InMnO3 in P63/mmc (pressurized to 3 GPa) was studied in SevenNet-l3i5 (machine-learned potential), where its lowest q = 0 optical phonon frequency ν_opt (minus sign if imaginary) equals 80.15 1/cm.
L10 VIr was studied in PBEsol, where its lowest q = 0 optical phonon frequency ν_opt (minus sign if imaginary) equals 179.8 1/cm.
LuAgF4 in P4/mmm was studied in PBE0-1/3, where its calculated band gap equals 6.29 eV.
Mn3FeAl6 in Amm2 was studied in AM05, where its net magnetic moment μ equals 0.44 μB per atom.
Cu2SiO3 in Cmc21 was studied in CAM-B3LYP, where its calculated E_g^dir equals 6.057 eV.
Within PBEsol, ordered BeTe0.75Se0.25 in Amm2 (ε_biax = +2% in the (010) plane) is found to have a strain energy of 5.309 meV atom⁻¹ and a mean in-plane stress σ_∥ (positive = tensile) of 1.925 GPa.
Nb7Mo in P4/mmm was studied in r²SCAN, where its electronic density of states near the Fermi level (within about 0.2 eV) equals 1.285 states/eV per atom.
MgZrPtAg in F-43m was studied in optB86b-vdW, where its electronic density of states near the Fermi level (within about 0.2 eV) equals 0.708 states/eV per atom and its ⟨v_F⟩ equals 4.163 10⁵ m/s.
InAl2As3 in I-4m2 was studied in PBEsol, where its cell volume per atom equals 24.6 Å3/atom.
Within r²SCAN+D3(BJ), β-SeO2 in Pmc21 (+0.8% biaxial strain in the (001) plane) is found to have a lowest q = 0 optical phonon frequency ν_opt (minus sign if imaginary) of 43.38 1/cm.
GaAl2P2As in I-4m2 was studied in PBEsol on HSE06 bands with spin–orbit coupling, where its in-plane (ab) hole mobility at 300 K equals 187.6 cm²/Vs, its mobility of holes in the c direction at 300 K equals 169.5 cm²/Vs, its average hole mobility in the strained plane at 300 K equals 187.6 cm²/Vs and its mobility of holes along the normal to the strained plane at T = 300 K equals 169.5 cm²/Vs.
TiMnRhPb in F-43m was studied in HISS (remark: without LO-TO splitting), where its ω_max(Γ) equals 251 1/cm.